Simulation summary

corundum-type In$_{2}$S$_{3}$
functional: WC
computed minimum vertical band gap: 0.597 eV
measured: In2S3 (β, I41/amd): smallest direct gap 2.03 eV (300 K, optical)

As$_{4}$Se$_{5}$ (P2$_{1}$/m)
functional: HISS+SOC
computed minimum vertical band gap: 2.081 eV

NaLiMgSe2 (P3m1), on the lattice of NaLiMgS2
functional: ωB97X
computed minimum vertical band gap: 8.354 eV

Mg$_{4}$S$_{2}$SeTe (R3m)
functional: r2SCAN0
computed minimum vertical band gap: 3.235 eV

orthorhombic LaYO$_{3}$ (Pnma), at 6 gigapascals
functional: HSE
computed minimum vertical band gap: 6.375 eV

wurtzite InSb, shear strain of +4.5% between the [0001] and [1$\bar{1}$00] directions
functional: PBEsol+D3(BJ)
remark: doubtful: the gap is so narrow that the bands may be crossed or inverted
computed minimum vertical band gap: 0.080 eV
measured: unstrained InSb (ZnS type, F-43m): band gap 0.17 eV (298 K)

Al$_{5}$AgS$_{8}$ (F$\bar{4}$3m)
functional: HSE
computed minimum vertical band gap: 2.408 eV

Ag$_{2}$Cu$_{2}$TiTe$_{4}$ (I$\bar{4}$2m), +1.5% biaxial (001) strain at constant perpendicular cell length
functional: HSE
computed minimum vertical band gap: 1.794 eV
strain energy per atom: 3.134 meV per atom
mean biaxial stress (tension positive): 1.202 GPa